Calculated properties

Na3YNp2S6 [C2/m] / r²SCAN / Y–S nearest-neighbor distance 2.76 Å / Np–S nearest-neighbor distance 2.82 Å / Na–S nearest-neighbor distance 2.92 Å
MnSiF6·6H2O [P-3] / r2SCAN+U+rVV10 / electron effective mass in the ab plane 0.57 m0 / electron effective mass along c 0.56 m0